DFT results

At the a collision-limit estimate on CCSD(T)//PBE0-D3(BJ) level, the gas-phase reaction FeI2 → FeI + I (remark: not checked against measurements; a ground state's spin is unsure; a large T1 diagnostic) shows an upper limit of log10 k∞ (k∞ in s⁻¹) at 200 °C of -22.9, an upper limit of log10 k∞ (k∞ in s⁻¹) at 300 °C of -16.1 and an upper limit of log10 k∞ (k∞ in s⁻¹) at 400 °C of -11.2.

At the a collision-limit estimate on ωB97M-V//PBE0-D3(BJ) level, the gas-phase reaction SiH2(NHtBu)2 → SiH2(NHtBu) + NHtBu (remark: not checked against measurements) shows an upper limit of log10 k∞ (k∞ in s⁻¹) at 200 °C of -26.1, an upper limit of log10 k∞ (k∞ in s⁻¹) at 300 °C of -17.8 and an upper limit of log10 k∞ (k∞ in s⁻¹) at 400 °C of -12.0.

According to a collision-limit estimate on PBE0-D3(BJ), the gas-phase reaction IrCp(CO)(PF3) → IrCp(PF3) + CO (remark: not checked against measurements) has an upper limit of log10 k∞ (k∞ in s⁻¹) at 200 °C of -15.3, an upper limit of log10 k∞ (k∞ in s⁻¹) at 300 °C of -9.4 and an upper limit of log10 k∞ (k∞ in s⁻¹) at 400 °C of -5.2.

At the a collision-limit estimate on ωB97M(2)//PBE0-D3(BJ) level, the gas-phase reaction La(OtBu)3 → La(OtBu)2 + OtBu (remark: not checked against measurements) shows an upper limit of log10 k∞ (k∞ in s⁻¹) at 200 °C of -30.1, an upper limit of log10 k∞ (k∞ in s⁻¹) at 300 °C of -21.3 and an upper limit of log10 k∞ (k∞ in s⁻¹) at 400 °C of -15.1.